According to DFT-r2SCAN, monoclinic Li$_{4}$PdCrO$_{6}$ (C2, #5) has an electron DOS effective mass of 8.6 m0, an effective DOS N$_{c}$ (T = 300 K) of 6.4e+20 per cm³, an E(next same-spin CB) − E(lowest CB) of 1.20 eV, an energy distance to the bottom of the conduction band of opposite spin of 1.13 eV, an effective hole mass of 6.4 m0 and a valence-band density-of-states effective mass of 8.2 m0.
According to r2SCAN+U, orthorhombic manganese metagermanate (Pmma, #51) has a bulk/shear modulus ratio of 2.50, a longitudinal sound velocity v$_{L}$ of 7.20 km s⁻¹, a shear sound velocity of 3.68 km s⁻¹, an average sound velocity of 4.12 km s⁻¹, a Debye temperature of 564 K and a minimum lattice thermal conductivity κ$_{min}$ of 1.7 W/m-K. In experiments on MnGeO3 (ilmenite structure, R-3), the longitudinal speed of sound is 6.96 km/s (polycrystal) and the transverse speed of sound is 3.61 km/s (polycrystal). In experiments on MnGeO3 (orthopyroxene (enstatite type), Pbca), the Debye temperature is 230 K (calorimetric, from heat capacity between 15.6 and 29 K).